Formula  Case  Functional  Remark  Result
substrate-free Hf$_{0.5}$Zr$_{0.5}$O$_2$ film with a thickness of 5 cation layers, cut parallel to the (111) plane of the polar Pca21 crystal  4 HF adsorbed for every 45 Å² of each face, alternately stacked Hf and Zr planes, polar direction parallel to c  one-shot HSE06 on r2SCAN+rVV10 orbitals and geometries  not checked against measurements; some molecules are loosely bound and turn easily; sensitive to the arrangement of H; the k-mesh can miss a band edge  electron affinity (from the bulk band edge, polarization's positive face) 0.63 eV; electron affinity (from the bulk band edge, polarization's negative face) 3.87 eV
a free-standing (112) film of 8 cation layers cut from tetragonal (P42/nmc) ZrO2  indexed on a 3.6 × 3.6 × 5.2 Å cell, at -3% biaxial strain, bare  r2SCAN+rVV10  not checked against measurements; it may have no barrier to the lower form; only metastable; the k-mesh can miss a band edge  electron affinity (from the bulk band edge, mean of both faces) 2.55 eV
t-HfO$_2$ (112) slab in vacuum (P42/nmc, 8 cation layers)  indexing cell 3.6 Å × 3.6 Å × 5.2 Å, O-to-NH substitution density of 1 per 36 Å² per side  one-shot HSE06 on r2SCAN+rVV10 orbitals and geometries  not checked against measurements; it may have no barrier to the lower form; sensitive to the arrangement of H; only metastable; the k-mesh can miss a band edge  electron affinity (from the bulk band edge, mean of both faces) 1.72 eV